Compound & Method & r(C–O) within the adsorbate [Å] \\
\hline
Al(CH3CH(CH3)O)(C2H5) adsorbed on Al-terminated γ-TiAl(110) & rev-vdW-DF2 & 1.46 \\
CH2C(O)CHCC adsorbed on Si-terminated CoSi2(111) & rev-vdW-DF2 & 1.38 \\